| Crystal | Space group | Case | Theory | Remark | Result |
|---|---|---|---|---|---|
| shorted capacitor of polar (Pca21) Hf0.5Zr0.5O2 (001) on Ti-ended TiN(111) and under Al(111) | - | 8 cation planes thick, ordered alloy, rock-salt TiN and fcc Al strained to fit the film, abrupt single-domain model, polarization counted from cubic fluorite, polarized toward the top interface, planes counted from the interface that the polarization points away from | r²SCAN+rVV10 | not checked against measurements; the top electrode is strained by up to 6.9%; an electrode reconstructed | density of states at the Fermi level in cation plane 7 0.0099 per eV per cation; density of states at the Fermi level in cation plane 8 0.21 per eV per cation |
| alpha-quartz SiO2 | - | Sn replacing Si complexed with Ge replacing Si (Sn_Si–Ge_Si), charge -1, spin 1/2, about C1 symmetry, nucleus: Sn with 4 O at 1.97 to 2.08 Å, part of the defect and with the most spin | r²SCAN on HSE06 geometries | a lower, rearranged state exists | net spin on the atom (in its Voronoi cell) 0.403 electrons |
| c-BN | - | N-vacancy-assisted migration of N-site S, path: the lowest for long-range travel, charge +2 | HSE06 | the pair may not be bound; not checked against measurements | lowest principal value of the saddle's elastic dipole less the ground state's orientation average (positive if it expands the crystal) -11.8 eV; middle principal value of the saddle's elastic dipole less the ground state's orientation average (positive if it expands the crystal) 0.7 eV; highest principal value of the saddle's elastic dipole less the ground state's orientation average (positive if it expands the crystal) 36.1 eV |
| short-circuited RuO2(100)/Hf0.5Zr0.5O2(001)/RuO2(100) capacitor with a polar Pca2_1 film and O-terminated electrodes | - | 8 cation planes thick, ordered alloy, rutile RuO2 strained to fit the film, abrupt single-domain model, polarization counted from cubic fluorite, with 1 O removed for each outermost cation at its top interface, polarized toward the top interface, at the interface that the polarization points away from | r²SCAN+rVV10 | not checked against measurements; an electrode reconstructed; the film reconstructed here | areal density of contacts from the film's O to the electrode's Ru 7.6 per nm²; shortest length of contacts from the film's O to the electrode's Ru 1.82 Å; mean length of contacts from the film's O to the electrode's Ru 1.91 Å; areal density of contacts from the film's Hf to the electrode's O 6.3 per nm²; shortest length of contacts from the film's Hf to the electrode's O 2.12 Å; mean length of contacts from the film's Hf to the electrode's O 2.35 Å |
| (0001) face of wurtzite-structure ZnO after hydroxylation, carrying 5.6 OH bridges per nm² | - | surface Zn atom (bonded to 3 O, and to N of the adsorbate; 1.2 Å below the adsorbate-free surface's top heavy atom) beside the adsorbed product of the step O-Ga(NMe2)2* + H2O → O-Ga(NMe2)(OH)* + HNMe2 (earlier: Ga(NMe2)3 monomer binds at O-H and loses NMe2 as HNMe2), θ = 0.92 nm⁻² | r²SCAN ΔSCF on r²SCAN+rVV10 geometries | its lab check passed, but had no case like this; the slab has an unscreened polarization field; the slab's own field lowers the top's lines by roughly 0.2 eV against the substrate's; the product may have lower forms | core-level Zn 2p3/2 binding-energy shift (relative to the substrate's own line) 0.23 eV; initial-state part of the Zn 2p3/2 shift (relative to the substrate's own line) 0.22 eV |
| NiSi | Pnma, no. 62 | random substitution of silicon by sulfur, 6.2 defects per 100 lattice sites, i.e. 12% of the Si sublattice | LDA on PBEsol geometries | - | density of states at the Fermi level 0.36 states/(eV atom) |
| amorphous Ga-Zn-O with Ga:Zn = 1:1 | - | Zn atom (bonded to 4 O at 1.90 to 2.04 Å) (the higher in coupling of 2 such), pristine, quenched model 8 | HSE06 on r²SCAN geometries | such values missed their lab check; a learned potential made the glass; the sign means little, as η is near 1 | quadrupole coupling C_Q of ⁶⁷Zn -21.4 MHz |
| H-decorated O vacancy near the interface of amorphous HfO2 on amorphous SiO2 | - | 0.8 angstroms inside the SiO2 (amorphous) from interface 1 | r2SCAN | one site in one model; a nearby site is lower; a lower state of another sort isn't counted; the passivant doesn't stay bonded at the defect; not checked against measurements | binding energy (positive if bound) relative to interstitial H 4.0 Å into the amorphous SiO2 (Fermi level at the VBM of amorphous HfO2) 0.42 eV |
| a-Si2N2O (1.7 NH2 nm⁻², 3.4 OH nm⁻², 3.4 NH nm⁻²) | - | etch step (*N)(*O)2Si(NH2) + HF(g) + HF(g) → (*N)(*O)SiF(NH2) + *OH + HF(g) (HF breaking the Si-O back bond, with a second HF as the proton's relay), Si site, starting coordination 2 O (1.63, 1.64 Å) + 2 N (1.71, 1.72 Å), rupture of the 1.63 Å bond, lateral cell area 1.18 nm² | HSE06-D3(BJ)//r²SCAN+rVV10 | its edge-sharing tetrahedra may be unusually reactive; one patch of a glass that a learned potential made; one site of one small amorphous model; the surface is metastable, as it has a lower form | calculated gap of the thin slab with its surface states (after the step, with any gaseous product gone) 5.30 eV; highest occupied level of the slab (after the step, with any gaseous product gone, relative to vacuum) -6.42 eV; lowest unoccupied level of the slab (after the step, with any gaseous product gone, relative to vacuum) -1.12 eV |
| Ge(SiH3)(OH)F-SiH3 + HO2⁻ reaction in aqueous solution (Ge–Si bond oxidation, SiGe cluster model) | - | 3 extra explicit H2O, [etchant] = 1 M, multistep oxidation pathway | ωB97M-V/SMD//B3LYP-D4 | this method missed its lab check | Gibbs energy of the reactant complex relative to the separated reactants (25 °C) 0.5 kJ/mol; Gibbs energy of the first intermediate relative to the separated reactants (with the bond whole, 25 °C) -20.1 kJ/mol; Gibbs energy of the second intermediate relative to the separated reactants (with the bond broken and nothing in its place, 25 °C) -34.4 kJ/mol; Gibbs energy of the third transition state relative to the separated reactants (Ge-O forms, O-O breaks and H transfer, 25 °C) 7.2 kJ/mol; Gibbs energy of the product complex relative to the separated reactants (25 °C) -491.9 kJ/mol |
| amorphous Ga-Zn-O with Ga:Zn = 2:1 | - | O atom (bonded to 3 Ga and 1 Zn; 3.18 Å from the defect) at interstitial H (charge -1; as a hydroxyl; nearest metals Ga at 2.4 Å, Ga at 2.5 Å, Ga at 2.6 Å, Ga at 2.8 Å and Zn at 3.0 Å) | LAK on r²SCAN geometries | such values missed their lab check; a learned potential made the glass; metals trap two of the electrons; includes a lasting rearrangement of the glass | quadrupole coupling C_Q of ¹⁷O 2.46 MHz |
| second intermediate in the aqueous cleavage of the Si-O bond of Si(OH)3-OH by water (helped by HF) | - | 3 further explicit waters, etchant at 1 mol/L, associative path; at this point: adduct | B3LYP-D4/C-PCM | - | Si-O distance (bond to the leaving group) 1.792 Å |
| MoSi2 | I4/mmm, no. 139 | Ir replacing Mo (Ir_Mo), Δμi ≤ 0 and vacancy E_f ≥ 0 as the only bounds on the rich limits, no limits from other compounds | optB86b-vdW on r²SCAN geometries | not checked against measurements; may not be converged with the cell's size | solution energy (Mo-rich, Ir from bulk Ir) 1.21 eV; solution energy (Si-rich, Ir from bulk Ir) -0.17 eV |
| ordered AlSb0.5As0.5 | P-4m2, no. 115 | Rh replacing Al (Rh_Al), ordered phase of the alloy | r²SCAN+rVV10 | - | distance from the Rh atom to its nearest neighbour, As (charge -1) 2.44 Å; displacement of the Rh atom from the lattice site (charge -1) 0.24 Å |
| wurtzite GaN | P6_3mc, no. 186 | Al replacing Ga (Al_Ga), charge 0, C3v symmetry, local vibrational mode: the highest of 2, 2-fold degenerate, in a phonon gap | r2SCAN | - | share of the mode's kinetic energy (on the defect's Al) 0.49; share of the mode's kinetic energy (on an N 1.89 Å from the defect's Al, the highest in share of 3 such) 0.05; share of the mode's kinetic energy (on an N 1.89 Å from the defect's Al, the 2nd highest in share of 3 such) 0.05; share of the mode's kinetic energy (on an N 1.89 Å from the defect's Al, the 3rd highest in share of 3 such) 0.05; share of the mode's kinetic energy (on a nearby Ga, the higher in share of 2 such) 0.04; share of the mode's kinetic energy (on a nearby Ga, the lower in share of 2 such) 0.04 |
| bare Ta(110) | - | C atom (in C4H12NSi; bonded to 3 H and Si) of reacted SiMe2(NMe2)2 (split into C4H12NSi (on Ta), C2H5N (on Ta) and H (on Ta)), coverage 0.81 per nm² | r²SCAN ΔSCF on r²SCAN+rVV10 geometries | its lab check passed, but had no case like this; other products may be lower | core-level C 1s binding energy (from the Fermi level, calibrated to one measured line) 284.18 eV |